Simulation summary

We ran r²SCAN + SOC on Tl5I2Br3 in C2/m and found that its valence spin splitting is 0.00 meV, its valence spin splitting coefficient α is 0.00 eV Å, its conduction spin splitting is 0.00 meV and its conduction spin splitting coefficient α is 0.00 eV Å.

We ran r²SCAN + SOC on the calcium gallium antimonide Ca5Ga2Sb6 in Pbam and found that its valence spin splitting is 0.00 meV, its valence spin splitting coefficient α is 0.00 eV Å, its conduction spin splitting is 0.00 meV and its conduction spin splitting coefficient α is 0.00 eV Å.